* Ba4RuAu in C2/m: DFT-PBEsol formation energy from the elements 0.0 eV atom⁻¹
* AlCuPtSc in F4̄3m, no. 216: HSEsol+SOC theoretical band gap 0.0 eV
* Ni₈Co₂MnFe in P3̄1m, no. 162: hybrid DFT (HSE06) (remark: doubtful: it includes the strain energy of another functional's geometry) formation energy from the elements -0.1 eV atom⁻¹
* Sc5CoGa4 in P4/mmm: SCAN density of states within about 0.2 eV of the Fermi energy 0.376 states/eV per atom, spin polarization near the Fermi level 17.84 %, largest local spin magnetic moment μ_spin 1.413 μ_B
* BaKSb in P6̄2m, no. 189: MS2 CBM effective mass 0.25 m₀
* Hf₂Sr₃S₇ in I4/mmm, no. 139: PET-OMat-S (machine-learned potential) min. optical phonon freq. at Γ (imag. as negative) -61.12 cm-1
* Bi₃Mn₄ in C2/m, no. 12: PET-OMat-S (machine-learned potential) compression modulus 50 GPa
* MgMnF6 in P312: GW (G0W0@r2SCAN) theoretical band gap 6.3 eV